DFT results

Compound  Symmetry  System  Method  Remark  Result
orthorhombic NiPtCo₄Fe₄  Amm2, No. 38  (0 1 0)-oriented surface, 7.2 Å thick  HSE06  -  WF 4.3 eV
AlCoFe₄  -  thin (110)-oriented layer, about 8 Å thick, with gallium in place of the outermost aluminum  HSE06  -  magnetic moment per atom 2.2 μB per atom
tetragonal PdMoHf₄  P4/mmm, No. 123  -  PBEsol  -  C33 193.3 GPa; C44 29.15 GPa; ν_VRH 0.373; longitudinal wave velocity of the polycrystalline aggregate 3.820 km s⁻¹; transverse elastic wave velocity in the polycrystal 1.720 km s⁻¹; θD from the mean sound velocity 217.5 K
tetragonal Ga₂Y₂Mg  P4/mbm, No. 127  (1 0 0)-oriented surface, 11.0 Å thick  vdW-DF3-opt2  -  mean density of states in a window of roughly ±0.2 eV centred on EF 0.870 states/eV per atom
rhombohedral Ni₂Co₃CuS₈  R3m, No. 160  neutral Ni vacancy (6-fold site), 28-atom supercell  HSE06  -  mean density of states in a window of roughly ±0.4 eV centred on EF 0.350 states/eV per atom
tetragonal Al₈Fe₄Eu  I4/mmm, No. 139  neutral interstitial O, 26-atom supercell  PBEsol  -  largest displacement magnitude among host-lattice atoms 0.340 Å
WAl5  P6322  Ba substituting for W, 1 in 8  vdW-DF3-opt2  -  ΔE_sub 5.0 eV
Zr2Ge  P4/nmm  (100) surface, 9.8 Å film  PBEsol  -  surface energy 2.0 J/m^2
orthorhombic ZrSc₂N₃  Immm, No. 71  (0 0 1)-oriented surface, 4.8 Å thick  HSE12s  -  WF 2.3 eV
orthorhombic iridium tetrafluoride  Fdd2, No. 43  -  OFR2  -  mean density of states in a window of roughly ±0.2 eV centred on EF 0.633 states/eV per atom; spin polarization around the Fermi energy -94.26 %; maximum spin magnetic moment on a single atom 0.652 μB
tetragonal Sn₃GaMg₄Ba₂  P4̄m2, No. 115  neutral native Ba interstitial, 30-atom supercell  r2SCAN  -  mean density of states in a window of roughly ±0.4 eV centred on EF 0.231 states/eV per atom
post-perovskite calcium ruthenium trioxide  -  -  optB88-vdW  -  formation energy per atom -2.2 eV per atom
hexagonal AgPd  P6̄m2, No. 187  (112̄0)-oriented surface, 4.2 Å thick  PBEsol  -  surface energy 1.6 J/m^2
TlCaTeI  -  ultrathin sheet  PBEsol  doubtful  IP 6.0 eV
tetragonal AlIn₄Sb₅  I4̄m2, No. 119  (1 0 0)-oriented surface, 9.1 Å thick  HSE06  -  theoretical band gap 1.3 eV
NdAlH6  R-3m  (11-20) surface, 15.7 Å film  PBEsol+SOC  doubtful  maximum spin magnetic moment on a single atom 2.825 μB